antiparallel bilayer SnS₂ with eclipsed interfacial anions (AbC CbA stacking), anion sites in capitals, lowest plane first, at a biaxial strain of +2%; rev-vdW-DF2 (remark: not checked against measurements; sensitive to the choice of valence shells); energy relative to AbC AcB stacking 92.34 meV per unit cell; interlayer spacing between the facing atomic planes 3.726 Å
bare TiN(100), reaction Ru(dmbd)(CO)3 → Ru(dmbd)(CO)2* + CO* (dissociative adsorption; dmbd = 2,3-dimethylbutadiene), 1.16 nm² cell; r2SCAN+rVV10 (remark: this method missed its lab check on barriers; a further reaction gives a lower product); reverse barrier 0.28 eV
gaseous HfMe3, name: trimethylhafnium; ωB97M-V//ωB97X-D3(BJ); change in the cation's energy on relaxing from the neutral's geometry -0.34 eV; change in the anion's energy on relaxing from the neutral's geometry -0.05 eV
MoN in Pnma, dissolved Ti, rich limits set by the pure elements or spontaneous vacancies, ignoring other compounds; RPBE on r2SCAN geometries (remark: not checked against measurements; the perfect host can distort, which makes this less sure; this route is in doubt); equilibrium activation energy of diffusion as an interstitial, from its most stable site (Mo-rich) 8.98 eV; equilibrium activation energy of diffusion as an interstitial, from its most stable site (N-rich) 9.42 eV
reaction MoCp(CO)2(NO)(g) + 3 O2(g) → Mo(s) + 3 CO2(g) + HCN(g) + 3 CO(g) + 2 H2(g); ωB97M-V with measured sublimation enthalpies (remark: this method missed its lab check); reaction enthalpy at 298 K -12.40 eV
migration of the H atom from a deeper site toward the Sc-terminated (010) surface of ScSi, axes c < a < b, 1.7 H atoms/nm², from its most stable site up to 2.15 Å deep to that on the surface; BEEF-vdW on rescaled rev-vdW-DF2 geometries (remark: not checked against measurements); overall barrier (without zero-point energy) 0.61 eV
Lu₃Ir₂Ge₃ in #63, r2SCAN-relaxed structure, a < b < c; DFT (r2SCAN); product ρλ of resistivity and mean free path (constant mean free path, along a) 16.6 ×10⁻¹⁶ Ω m²; product ρλ of resistivity and mean free path (constant mean free path, along b) 35.3 ×10⁻¹⁶ Ω m²; product ρλ of resistivity and mean free path (constant mean free path, along c) 29.2 ×10⁻¹⁶ Ω m²; product ρλ of resistivity and mean free path (constant mean free path, from the conductivity's mean over directions) 24.4 ×10⁻¹⁶ Ω m²
Si(001) surface covered with Si₄O₅N₂, Si dangling bond (backed by three Si, a model of the Pb1 centre) near the interface, 1.0 Å into the Si from interface 2, total charge 0, reaction: among the atoms of Si-F + H2O, a step that breaks Si-F and Si-O and forms Si-O and Si-F; DFT (r2SCAN) (remark: one path at one site in one model; a more direct path may be much lower; not checked against measurements); energy of the transition state relative to the neutral passivated site alone and H2O in the gas 2.15 eV
Cu in #225, freestanding 3.93 nm (100) film, 22-monolayer film, J ∥ [011], 300 K; RPBE on rescaled r2SCAN geometries (remark: not checked against measurements); ballistic conductance per width (Fermi level shifted by -0.2 eV) 55.8 G₀/nm; ballistic conductance per width (Fermi level shifted by -0.1 eV) 56.3 G₀/nm; ballistic conductance per width (Fermi level shifted by +0.1 eV) 58.7 G₀/nm; ballistic conductance per width (Fermi level shifted by +0.2 eV) 58.7 G₀/nm
monoclinic polymorph of ZrO₂ (space group P21/c), in-plane lattice fixed to the polar phase's (001) plane at -3% biaxial strain, most stable orientation of this phase; r2SCAN+rVV10 (remark: not checked against measurements); energy relative to the polar Pca21 film -27.4 meV per formula unit
Si(nPr)(OMe)3 adsorbed on bare α-MoO3(010), coverage 0.77 per nm², intact; ωB97M-V//r2SCAN+rVV10 (remark: not checked against measurements; at best metastable, as a reacted form is lower in r2SCAN+rVV10); adsorption energy (negative if bound) -0.55 eV
Sc-substituted wurtzite AlN (41.7% cation-site substitution), (0001) monodomain film, in-plane biaxial strain +3%, a single quasi-random Al₂₈Sc₂₀N₄₈ configuration; r2SCAN+rVV10; clamped-ion elastic constant C33 314 GPa
one Au adatom on pristine θ-TaN(0001) with Ta termination, no reaction with the surface; RPBE (remark: the same calculation in r2SCAN+rVV10 missed its lab check); binding energy against the free atom (positive if bound) 3.62 eV
F interstitial in 5:1:6 (In:Ga:Zn) amorphous In-Ga-Zn oxide, site occupied as fluoride at defect charge -1, F bound 2.09 Å from In and 2.09 Å from Zn, electron chemical potential at the CBM, ½F₂ reference state; hybrid DFT (HSE06) (remark: a learned potential made the glass; not checked against measurements; one site in one model); formation energy (charge -1) -2.99 eV
the first transition state in the aqueous cleavage of the Si-Cl bond of SiCl2(OH)-Cl by OH⁻, 3 further explicit waters, etchant at 1 mol/L, associative path; at this point: Si-O forms; B3LYP-D4/C-PCM; Si-Cl distance (bond to the leaving group) 2.120 Å; magnitude of the imaginary frequency 132 cm-1; Si-O distance (forming bond) 2.189 Å; angle between the forming bond and the bond to the leaving group 81 degrees
Al₅Mo in #167, Fuchs–Sondheimer p = 0, no grain-boundary scattering, averaged over orientations; r2SCAN + a Boltzmann size-effect model (remark: not checked against measurements; its bulk resistivity comes from a calculation that missed its lab check); thin-film resistivity at 295 K (5 nm thick) 41.0 μΩ cm; thin-film resistivity at 295 K (10 nm thick) 30.9 μΩ cm; thin-film resistivity at 295 K (20 nm thick) 25.3 μΩ cm; thin-film resistivity at 295 K (50 nm thick) 22.0 μΩ cm